monoclinic ordered Sn0.125Ge0.125Si0.75 (Pm, No. 6) by LDA+SOC (remark: doubtful: it includes the strain energy of another functional's geometry) → energy of mixing ΔE_mix (reference states: GeSi3 and SnSi3, both in space group Pmm2) 8.848 meV per atom